{"compound": "BCl3/β-Si3N4(0001) with 6.0 OH and 6.0 NH per nm²", "system": "adsorbed as the whole molecule, 0.67 per square nanometre", "method": "RPBE-D3//r2SCAN+rVV10", "remark": "not checked against measurements; the surface is metastable, as it has a lower form; a bond of the surface opens", "adsorption energy (negative if bound) [eV]": -0.80}
{"compound": "amorphous In-Ga-Zn-O (In:Ga:Zn = 3:1:1)", "system": "O atom (neighbours Ga at 1.89 Å (which has 5 O), In at 2.03 Å (4 O), In at 2.17 Å (5 O); 2.61 Å from the defect) at an O vacancy (charge +2; the missing O was bonded to 4 In; nearest metals In at 2.4 Å, Ga at 2.4 Å, In at 2.6 Å, In at 2.7 Å and In at 2.7 Å)", "method": "r2SCAN ΔSCF", "remark": "not checked against measurements; a learned potential made the glass; the structure isn't a minimum in HSE06; without the cell's charged background, about 0.2 eV higher per unit of positive charge", "core-level O 1s binding-energy shift (relative to its element's mean in the defect-free film) [eV]": 0.81}
{"compound": "B2 LuCd", "system": "r2SCAN lattice parameters and atomic positions", "method": "LAK", "ballistic conductance per area (across the (001) plane) [×10¹⁵ S/m²]": 0.546, "ballistic conductance per area (across the (110) plane) [×10¹⁵ S/m²]": 0.630, "ballistic conductance per area (across the (111) plane) [×10¹⁵ S/m²]": 0.657}
{"compound": "gaseous Zr(NMe2)3", "system": "name: tris(dimethylamido)zirconium", "method": "B2GP-PLYP-D3(BJ)//ωB97X-D3(BJ)", "remark": "not checked against measurements; more diffuse functions might bind the anion more", "adiabatic electron affinity [eV]": 0.21, "anion vertical detachment energy [eV]": 0.19}
{"compound": "ZnInGaO4", "space_group": "R3m, no. 160", "system": "platinum at the indium position (Pt_In), ordered cell, defect charge +1, defect density 1e20 cm⁻³, scattering by free carriers not included", "method": "PBEsol (partly with r2SCAN force constants) + T-matrix and Boltzmann transport", "remark": "the same calculation in r2SCAN missed its lab check on dopants that give free carriers; the real, disordered material conducts heat much less well", "mean phonon-defect scattering rate from the mass change alone (0.5 THz) [ns⁻¹]": 0.0084, "mean phonon-defect scattering rate from the mass change alone (1 THz) [ns⁻¹]": 0.15, "mean phonon-defect scattering rate from the mass change alone (1.5 THz) [ns⁻¹]": 1.2, "mean phonon-defect scattering rate from the mass change alone (2 THz) [ns⁻¹]": 20, "mean phonon-defect scattering rate from the mass change alone (3 THz) [ns⁻¹]": 20, "mean phonon-defect scattering rate from the mass change alone (4 THz) [ns⁻¹]": 24}
{"compound": "formation of [Y(NH3)(H2O)7]³⁺ from [Y(H2O)8]³⁺ and NH3 in water with loss of H2O", "method": "PBE0-D3(BJ)/SMD//B3LYP-D4 with 12 explicit outer waters", "remark": "the same calculation in ωB97M-V/SMD missed its lab check; the method's mean absolute error on like measurements is 2.2 log units", "log10 of the binding constant at 25 °C": 2.5}
{"compound": "bare ruthenium(0001)", "system": "reaction Ru(chd)(CO)3 → Ru(chd)(CO)3* (between the inhibitors; Ru(chd)(CO)3 = tricarbonyl(1,3-cyclohexadiene)ruthenium) at a full inhibitor layer of bis(dimethylamino)dimethylsilane (bound by SiMe2(NMe2)2 → SiC6H17N2* + ½ H2; 1.9 per nm²), surface cell area 1.57 nm², p = 10 Pa", "method": "transition-state theory on r2SCAN+rVV10", "remark": "not checked against measurements; from a constrained structure, not a true saddle; the inhibitors move aside, over an unknown barrier; the top may be a constrained point on the way into the layer; with estimated vibrations", "log10 of the prefactor of the reaction from the adsorbed state in s⁻¹ (250 °C)": 12.1, "log10 of the rate constant of the reaction from the adsorbed state in s⁻¹ (250 °C)": 2.5}
{"compound": "homogeneous gas reaction in which Ru(CO)4 oxidatively adds SiH2Cl2 to afford RuH(SiHCl2)(CO)4", "method": "PBE0-D3(BJ)//ωB97X-D3(BJ)", "remark": "the same calculation in ωB97M-V missed its lab check on transition metals' reaction enthalpies", "reaction enthalpy at 298 K [kJ/mol]": -152.0}
{"compound": "amorphous HfO2 surface with an OH density of 6.7 nm⁻²", "system": "MoCl5 adsorbed on a full inhibitor layer of ethanol (bound by EtOH + OH* → C2H5O* + H2O; 5.9 per nm²), surface cell area 1.19 nm², p = 10 Pa", "method": "transition-state theory on optB88-vdW//r2SCAN+rVV10", "remark": "not checked against measurements; one patch of a glass that a learned potential made; with estimated vibrations", "log10 of the equilibrium fractional coverage by the intact molecule, ignoring reactions (400 °C)": -6.7}
{"compound": "HF + Zn(OH)(OSn(OH)3)(H2O)2 = Sn(OH)4 + ZnF(OH)(H2O)2 (aqueous, left to right)", "system": "undissociated solutes at 1 mol L⁻¹ in pure water, no explicit solvent molecules", "method": "ωB97M-V/C-PCM//B3LYP-D4", "remark": "checked against only a few measurements", "Gibbs energy of reaction at 25 °C [kJ/mol]": -45.5}
{"compound": "amorphous SiO2 with 1.4 free OH per nm²", "system": "etch step (*O)3Si(OH) + HCl(g) → (*O)2SiCl(OH) + *OH (HCl breaking the Si-O back bond), at the Si that starts bonded to O at 1.62, O at 1.64, O at 1.64 and O at 1.66 Å, whose 1.66 Å bond breaks, 1.45 nm² cell", "method": "r2SCAN+rVV10", "remark": "one patch of a glass that a learned potential made; one site of one small amorphous model; other bonds change too; the surface is metastable, as it has a lower form", "length of the new Si-Cl bond in the product [Å]": 2.05, "length of the new O-H bond in the product [Å]": 0.96}
{"compound": "beta-Ga2O3", "space_group": "C2/m, no. 12", "system": "carbon at the oxygen position (C_O), 3-fold O site with 2 tetrahedral Ga neighbors, q = +4, C relaxes off-site into a C_i–V_O-like configuration, without free-carrier scattering, defect density 1e20 cm^-3", "method": "PBEsol (partly with r2SCAN force constants) + T-matrix and Boltzmann transport", "remark": "the same calculation in r2SCAN missed its lab check on dopants that give free carriers; the defect's scattering is probably a little low; rough, as an atom is too loosely held to be harmonic", "mean phonon-defect scattering rate from the force-constant change alone (1.5 THz) [ns⁻¹]": 250, "mean phonon-defect scattering rate from the force-constant change alone (2 THz) [ns⁻¹]": 230, "mean phonon-defect scattering rate from the force-constant change alone (3 THz) [ns⁻¹]": 280, "mean phonon-defect scattering rate from the force-constant change alone (4 THz) [ns⁻¹]": 230, "mean phonon-defect scattering rate from the force-constant change alone (6 THz) [ns⁻¹]": 230}